W4S7Se (space group Pm), ε_[010] = -1%, uniaxial by rev-vdW-DF2 (remark: doubtful) => conduction-band effective mass 0.56 m_0
Al4PAs3 (space group Cm) by DFT (r2SCAN) (remark: doubtful) => conduction-band effective mass 0.32 m_0
NaCl-type SrTe, under biaxial strain of +1.6% in the (001) plane by PBEsol+SOC (remark: doubtful) => conduction-band effective mass 0.35 m_0
MgZn4O5 (space group I-4m2), at 7.5 GPa by DFT (r2SCAN) => conduction-band effective mass 0.24 m_0